First-principles data

r²SCAN gives AuCaGe in Imm2 a reflectance at 450 nm of 51 %, a reflectance at 550 nm of 50 %, a reflectance at 633 nm of 45 % and a reflectance at 650 nm of 45 %. r²SCAN gives Sn2Mg6N in Fm-3m a reflectance at 450 nm of 61 %, a reflectance at 550 nm of 58 %, a reflectance at 633 nm of 56 % and a reflectance at 650 nm of 58 %. r²SCAN predicts that Zr6C2N in P4_2/mnm has a reflectance at 450 nm of 38 %, a reflectance at 550 nm of 40 %, a reflectance at 633 nm of 42 % and a reflectance at 650 nm of 42 %. r²SCAN gives ordered Ba0.5Sr0.5Cu2Si in P-6m2 a reflectance at 450 nm of 41 %, a reflectance at 550 nm of 52 %, a reflectance at 633 nm of 57 % and a reflectance at 650 nm of 57 %. r²SCAN gives TiVCP in P-3m1 a reflectance at 450 nm of 43 %, a reflectance at 550 nm of 52 %, a reflectance at 633 nm of 53 % and a reflectance at 650 nm of 54 %. r²SCAN gives Au3CuLa3 in Imm2 a reflectance at 450 nm of 43 %, a reflectance at 550 nm of 54 %, a reflectance at 633 nm of 63 % and a reflectance at 650 nm of 64 %. r²SCAN predicts that Ga4Ni6Ba in P-6m2 has a reflectance at 450 nm of 46 %, a reflectance at 550 nm of 56 %, a reflectance at 633 nm of 58 % and a reflectance at 650 nm of 59 %. r²SCAN predicts that Zn2Rh4FeGe in P4/mmm has a reflectance at 450 nm of 56 %, a reflectance at 550 nm of 53 %, a reflectance at 633 nm of 54 % and a reflectance at 650 nm of 54 %. r²SCAN predicts that ScIrIn5 in P4/mmm has a reflectance at 450 nm of 53 %, a reflectance at 550 nm of 55 %, a reflectance at 633 nm of 58 % and a reflectance at 650 nm of 58 %. r²SCAN gives FeMnCrGe in F-43m a reflectance at 450 nm of 49 %, a reflectance at 550 nm of 51 %, a reflectance at 633 nm of 47 % and a reflectance at 650 nm of 46 %. r²SCAN gives YMgAu2 in P4/mmm a reflectance at 450 nm of 47 %, a reflectance at 550 nm of 73 %, a reflectance at 633 nm of 79 % and a reflectance at 650 nm of 79 %. r²SCAN gives W2V3Nb2 in C2/m a reflectance at 450 nm of 56 %, a reflectance at 550 nm of 59 %, a reflectance at 633 nm of 60 % and a reflectance at 650 nm of 61 %. r²SCAN predicts that ZrWRh6 in P4/mmm has a reflectance at 450 nm of 63 %, a reflectance at 550 nm of 65 %, a reflectance at 633 nm of 66 % and a reflectance at 650 nm of 66 %. r²SCAN predicts that TaYB4 in P6/mmm has a reflectance at 450 nm of 49 %, a reflectance at 550 nm of 52 %, a reflectance at 633 nm of 54 % and a reflectance at 650 nm of 55 %. r²SCAN predicts that Al3Zn3CuPd2 in P-62m has a reflectance at 450 nm of 62 %, a reflectance at 550 nm of 64 %, a reflectance at 633 nm of 66 % and a reflectance at 650 nm of 66 %. r²SCAN predicts that Pt4MgSc5 in P4/mmm has a reflectance at 450 nm of 33 %, a reflectance at 550 nm of 49 %, a reflectance at 633 nm of 58 % and a reflectance at 650 nm of 59 %.